We ran PBEsol on r2SCAN geometries on Mo on Ru's site at the top of the slip by 1/3[-12-10] on (10-10) in Ru (space group P63/mmc) (remark: not checked against measurements; the reference site may not be converged) and found that its segregation energy (on the site nearest the fault plane, negative if bound) is -0.252 eV.

We ran DFT (r2SCAN) on a calcium–carbon defect pair (Ca$_{Al}$–C$_{O}$) in alpha-Al$_2$O$_3$ (charge +1, C1 symmetry, atom: the defect's C, with 2 O, 2 Al and 1 Ca as neighbours) and found that its on-site force constant (stiffest axis, with all other atoms held) is 33.7 eV/Å², its on-site force constant (middle axis, with all other atoms held) is 24.7 eV/Å² and its on-site force constant (softest axis, with all other atoms held) is 13.3 eV/Å².

When Mo(110), with half a layer of O in threefold hollows (2×1), after adsorbing 7.2 F per nm² (1.12 nm² cell) is calculated with r2SCAN+rVV10 (remark: a rebuilt layer, which a real surface needn't reach), the mean Bader charge (added F bonded to 3 Mo) is -0.68 e and the mean F-Mo bond length (added F bonded to 3 Mo) is 2.200 Å.

We ran DD-RSH-CAM on a substitutional germanium impurity at the niobium site in B-Nb$_2$O$_5$ (space group C2/c, No. 15) (remark: this method missed its lab check) and found that its highest stable charge is 1 e and its lowest stable charge is -1 e.

We ran r2SCAN with HSE06 band edges on Ba on Zn's site in ZnInGaO4 (space group R3m) (with the pure elements as reservoirs) (remark: not checked against measurements) and found that its formation energy with Fermi level in mid gap is -0.52 eV and its most stable charge with Fermi level in mid gap is 0.00 e.

When the V_Ru–H complex in TiRu (space group Pm$\bar{3}$m, No. 221) (H coordinated by 1 Ru and 4 Ti) is calculated with r2SCAN+rVV10 on rescaled r2SCAN geometries (remark: not checked against measurements), the binding energy of interstitial H to the vacancy (positive if they attract, without zero-point energy) is 1.01 eV and the binding energy of interstitial H to the vacancy (positive if they attract, with zero-point energy from r2SCAN) is 1.04 eV.

We ran DFT-LDA on rutile TiO2 with 1 Mg for Ti and 1 W for Ti in 8 formula units (lowest arrangement found, stress-free, space group P1, the ideal rutile cell's axes a ≤ b) (remark: the same calculation in r2SCAN+rVV10 missed its lab check; the cell is polar, so this may be a frozen ferroelectric's response; undoped rutile TiO2 comes out much too soft) and found that its soft-mode frequency along a is 17 cm-1, its soft-mode frequency along b is 17 cm-1, its soft-mode frequency along c is 120 cm-1, its soft-mode share of the ionic permittivity along a is 0.62, its soft-mode share of the ionic permittivity along b is 0.69 and its soft-mode share of the ionic permittivity along c is 0.16.

When TaF* + NH* formation from Ta(NH)F* on the (10$\bar{1}$1) plane of ε-TaN with a terminating N layer is calculated with r2SCAN+rVV10//rev-vdW-DF2 (remark: this method puts whole depositions too far uphill), the reaction energy (each species adsorbed separately) is 0.28 eV.

We ran r2SCAN-D4//PBE0-D3(BJ) on the gas-phase reaction SnH3(OEt) → SnH2(OEt) + H and found that its bond dissociation enthalpy at 298 K is 294.6 kJ/mol.

When the gas-phase reaction Hf(NMe2)3(Me-amd) → Hf(NMe2)2(Me-amd) + NMe2 (Me-amd: N,N'-dimethylacetamidinato) is calculated with a collision-limit estimate on r2SCAN-D4//PBE0-D3(BJ) (remark: not checked against measurements), the log10 of an upper bound on the high-pressure rate constant in s⁻¹ (200 °C) is -19.3, the log10 of an upper bound on the high-pressure rate constant in s⁻¹ (300 °C) is -12.4 and the log10 of an upper bound on the high-pressure rate constant in s⁻¹ (400 °C) is -7.6.

When rock-salt Al$_{0.83}$Sc$_{0.17}$N doped with 8.33 at.% In (cation basis) (zero external stress, random alloy modelled by one Al$_{36}$Sc$_8$In$_4$N$_{48}$ SQS) is calculated with r2SCAN+rVV10, the mean Bader charge of Al is 2.53 e, the mean Bader charge of Sc is 1.90 e, the mean Bader charge of In is 1.71 e and the mean Bader charge of N is -2.35 e.

When the reaction N-H* + MoO2Br2 → N-MoO2Br* + HBr at a full inhibitor layer of acetylacetone (enol) (bound by Hacac + NH2* → C5H7O2* + NH3; 3.4 per nm²), less one molecule per cell, on amorphous Si3N4 with 4.3 NH2 and 4.3 NH per nm² (1.16 nm² cell, gas at 10 Pa) is calculated with transition-state theory on HSE06-D3(BJ)//r2SCAN+rVV10 (remark: not checked against measurements; from a constrained structure, not a true saddle; its edge-sharing tetrahedra may be unusually reactive; one patch of a glass that a learned potential made; the products lie above the transition state; the slab has a lower form; with estimated vibrations), the Arrhenius activation energy of the reaction from the adsorbed state (400 °C) is 0.98 eV, the log10 of the rate constant of the reaction from the adsorbed state in s⁻¹ (400 °C) is 5.9 and the log10 of the reaction probability per collision (400 °C) is -4.7.